ZrO2 (T phase, P42/nmc symmetry), film constrained in plane to the (111) net of the polar phase, biaxially strained by +2%, in its own energetically favored orientation | r²SCAN+rVV10 | volume per cation: 34.27 Å3 | mean of the two in-plane normal stresses (positive in tension): 4.3 GPa
wurtzite-type AlN with yttrium on 16.7% of the cation sites, segregated to every second (0001) plane, no applied stress or strain, modeled with an Al40Y8N48 cell | r²SCAN+rVV10 | volume per cation: 22.94 Å3 | c/a axial ratio: 1.583 | mean wurtzite u value: 0.3846
wurtzite AlN with Mg on 16.7% of the cation sites and Ta on 8.33% of the cation sites, (0001) film at +1% biaxial strain, one quasi-random Al36Mg8Ta4N48 cell, uniform polarization reversal through the layered hexagonal structure | r²SCAN+rVV10 | cell volume per cation at the saddle point: 19.56 Å3 | c/a (TS): 1.364 | computed E_gap (at the transition state): 0.80 eV
In-substituted wurtzite AlN (16.7% cation-site substitution), (0001) film, εxx = εyy = +2%, single SQS cell (Al40In8N48) | r²SCAN+rVV10 | volume per cation: 22.84 Å3 | c/a axial ratio: 1.557 | mean wurtzite u value: 0.3864 | mean of the two in-plane normal stresses (positive in tension): 8.1 GPa
Zn/Ti co-substituted wurtzite AlN with cation-site fractions of 4.17% Zn and 4.17% Ti, σ = 0, single SQS configuration, Al44Zn2Ti2N48 | r²SCAN+rVV10 | volume per cation: 21.00 Å3 | c/a axial ratio: 1.598 | mean wurtzite u value: 0.3821
polar orthorhombic (Pca21) HfO2 with Ce on 6.25% of the cation sites, (111) film at -1% biaxial strain, one quasi-random Hf30Ce2O64 cell, uniform polarization reversal with the polar and spacer layers swapping roles | r²SCAN+rVV10 (remark: another path to the same state is lower) | cell volume per cation at the saddle point: 34.59 Å3 | computed E_gap (at the transition state): 2.55 eV
Sc-substituted wurtzite AlN (25% cation-site substitution), (0001) film, εxx = εyy = -2%, single SQS cell (Al36Sc12N48) | r²SCAN+rVV10 | volume per cation: 21.97 Å3 | c/a axial ratio: 1.615 | mean wurtzite u value: 0.3822 | mean of the two in-plane normal stresses (positive in tension): -7.5 GPa
wurtzite Al0.75Sc0.25N with B on 12.5% of the cation sites, stress-free, one quasi-random Al30Sc12B6N48 cell | r²SCAN+rVV10 | volume per cation: 21.51 Å3 | c/a axial ratio: 1.518 | mean wurtzite u value: 0.3897
o-ZrO2 (Pca2₁, polar) with 1.56% of O sites vacant and uncompensated, (001) thin film biaxially strained by +2%, Zr32O63 simulation cell | r²SCAN+rVV10 | volume per cation: 34.79 Å3 | avg. polar displacement of anions vs. ideal fluorite lattice sites: 0.275 angstrom | mean of the two in-plane normal stresses (positive in tension): 8.0 GPa
polar orthorhombic (Pca21) ZrO2 with Y on 6.25% of the cation sites and Nb on 6.25% of the cation sites, stress-free, one quasi-random Zr28Y2Nb2O64 cell | r²SCAN+rVV10 | volume per cation: 34.04 Å3 | avg. polar displacement of anions vs. ideal fluorite lattice sites: 0.286 angstrom
o-HfO2 (Pca2₁, polar) with 1.56% of O sites vacant and uncompensated, (001) film at -2% biaxial strain, Hf32O63 cell, uniform polarization reversal through the tetragonal structure | r²SCAN+rVV10 | cell volume per cation at the saddle point: 32.19 Å3 | computed E_gap (at the transition state): 1.98 eV
Pca2₁ Hf0.5Zr0.5O2 with 6.25% Ti on the cation sites, in-plane lattice fixed to the polar phase's (001) plane at -1% biaxial strain, most stable orientation of this phase, one Hf15Zr15Ti2O64 special quasirandom structure | r²SCAN+rVV10 | volume per cation: 32.75 Å3 | mean of the two in-plane normal stresses (positive in tension): -4.7 GPa
magnesium-doped HfO2, antipolar orthorhombic phase (Pbca), 9.38% of cation sites doped, 4.69% of oxygen sites vacant as compensation, σ = 0, single SQS configuration, Hf29Mg3O61 | r²SCAN+rVV10 | volume per cation: 32.88 Å3
Sc-substituted wurtzite GaN (50% cation-site substitution), (0001) epitaxial film, +2% biaxial strain, alloy modeled by one Ga24Sc24N48 SQS, polarization reversal of 48 formula units along the lowest path found without constraints | r²SCAN+rVV10 | cell volume per cation at the saddle point: 24.90 Å3 | c/a (TS): 1.400 | computed E_gap (at the transition state): 2.26 eV
polar Pca2₁ orthorhombic Hf0.5Zr0.5O2, in-plane lattice fixed to the polar phase's (111) plane at +1% biaxial strain, most stable orientation of this phase, one Hf16Zr16O64 special quasirandom structure | r²SCAN+rVV10 | volume per cation: 33.89 Å3 | mean of the two in-plane normal stresses (positive in tension): 3.7 GPa
layered hexagonal (held flat) AlN with Mg on 16.7% of the cation sites and Ta on 8.33% of the cation sites, stress-free, one quasi-random Al36Mg8Ta4N48 cell | r²SCAN+rVV10 | volume per cation: 20.56 Å3 | c/a axial ratio: 1.243
Li/Ta co-substituted wurtzite GaN with cation-site fractions of 12.5% Li and 12.5% Ta, σ = 0, single SQS configuration, Ga36Li6Ta6N48 | r²SCAN+rVV10 | volume per cation: 23.23 Å3 | c/a axial ratio: 1.566 | mean wurtzite u value: 0.3941
yttrium-doped Hf0.5Zr0.5O2, antipolar orthorhombic phase (Pbca), 6.25% of cation sites doped, 1.56% of oxygen sites vacant as compensation, in-plane lattice fixed to the polar phase's (001) plane at -2% biaxial strain, most stable orientation of this phase, one Hf15Zr15Y2O63 special quasirandom structure | r²SCAN+rVV10 | volume per cation: 33.61 Å3 | mean of the two in-plane normal stresses (positive in tension): -0.1 GPa
Pca2₁ ZrO2 with 6.25% Ti on the cation sites, in-plane lattice fixed to the polar phase's (111) plane at +3% biaxial strain, most stable orientation of this phase, one Zr30Ti2O64 special quasirandom structure | r²SCAN+rVV10 (remark: the best-oriented polar phase is strongly distorted) | volume per cation: 34.77 Å3 | mean of the two in-plane normal stresses (positive in tension): 6.0 GPa
zincblende Al0.75Sc0.25N with 8.33% Gd cation substitution, σ = 0, single SQS configuration, Al32Sc12Gd4N48 | r²SCAN+rVV10 | volume per cation: 23.79 Å3
monoclinic (P21/c) HfO2 with Al on 6.25% of the cation sites and compensating vacancies on 1.56% of the O sites, clamped to the polar phase's (111) plane at -1% biaxial strain, in its own lowest orientation, one quasi-random Hf30Al2O63 cell | r²SCAN+rVV10 (remark: the monoclinic phase is strongly distorted) | volume per cation: 34.05 Å3 | mean of the two in-plane normal stresses (positive in tension): 0.6 GPa
polar orthorhombic (Pca21) ZrO2 with Y on 6.25% of the cation sites and compensating vacancies on 1.56% of the O sites, stress-free, one quasi-random Zr30Y2O63 cell, lowest unconstrained path found for polarization reversal in 32 formula units | r²SCAN+rVV10 | cell volume per cation at the saddle point: 34.22 Å3 | computed E_gap (at the transition state): 4.13 eV
tetragonal (P42/nmc) ZrO2 doped with V on 12.5% of the cation sites and charge-compensating vacancies on 3.12% of the cation sites, σ = 0, single SQS configuration, Zr27V4O64 | r²SCAN+rVV10 (remark: the tetragonal cell is distorted, and is tetragonal only on average) | volume per cation: 33.76 Å3
tetragonal (P42/nmc) HfO2 with La on 6.25% of the cation sites and compensating vacancies on 1.56% of the O sites, stress-free, one quasi-random Hf30La2O63 cell | r²SCAN+rVV10 (remark: the tetragonal cell is distorted, and is tetragonal only on average) | volume per cation: 33.69 Å3
polar Pca2₁ ZrO2 containing Al on 6.25% of cation sites together with compensating O-site vacancies on 1.56% of O sites, (111) film, 0% biaxial strain, Zr30Al2O63 SQS cell, homogeneous polarization switching via Pbcm with O crossing the cation planes | r²SCAN+rVV10 | cell volume per cation at the saddle point: 33.01 Å3 | computed E_gap (at the transition state): 3.76 eV
wurtzite GaN with Y on 33.3% of the cation sites, (0001) film at +2% biaxial strain, one quasi-random Ga32Y16N48 cell, uniform polarization reversal through the layered hexagonal structure | r²SCAN+rVV10 | cell volume per cation at the saddle point: 25.81 Å3 | c/a (TS): 1.432 | computed E_gap (at the transition state): 1.70 eV
wz-AlN alloyed with P at an anion fraction of 8.33%, no applied stress or strain, modeled with an Al48P4N44 cell | r²SCAN+rVV10 | volume per cation: 22.00 Å3 | c/a axial ratio: 1.600 | mean wurtzite u value: 0.3824
polar orthorhombic (Pca21) ZrO2 with Mg on 3.12% of the cation sites and compensating vacancies on 1.56% of the O sites, (111) film at -2% biaxial strain, one quasi-random Zr31MgO63 cell, uniform polarization reversal with the polar and spacer layers swapping roles | r²SCAN+rVV10 | cell volume per cation at the saddle point: 33.54 Å3 | computed E_gap (at the transition state): 4.18 eV
polar Pca2₁ ZrO2 containing B on 12.5% of cation sites together with compensating O-site vacancies on 3.12% of O sites, cell relaxed to zero stress, single Zr28B4O62 SQS, lowest-energy polarization inversion path found with no imposed uniformity, 32 f.u. | r²SCAN+rVV10 (remark: the polar phase is strongly distorted; the saddle is unconfirmed) | cell volume per cation at the saddle point: 33.46 Å3 | computed E_gap (at the transition state): 4.18 eV
polar orthorhombic (Pca21) HfO2, (001) film at -1% biaxial strain, uniform polarization reversal with oxygen crossing the cation planes, through Pbcm | r²SCAN+rVV10 | cell volume per cation at the saddle point: 32.00 Å3 | computed E_gap (at the transition state): 4.87 eV
HfO2 (Pbcn, SG 60) with titanium at 6.25% of cation sites, in-plane lattice fixed to the polar phase's (001) plane at -1% biaxial strain, most stable orientation of this phase, one Hf30Ti2O64 special quasirandom structure | r²SCAN+rVV10 | volume per cation: 36.13 Å3 | mean of the two in-plane normal stresses (positive in tension): 1.8 GPa
Ca/Ta co-substituted wurtzite GaN with cation-site fractions of 8.33% Ca and 4.17% Ta, cell relaxed to zero stress, single Ga42Ca4Ta2N48 SQS, lowest-energy polarization inversion path found with no imposed uniformity, 48 f.u. | r²SCAN+rVV10 | cell volume per cation at the saddle point: 24.23 Å3 | c/a (TS): 1.629 | computed E_gap (at the transition state): 1.82 eV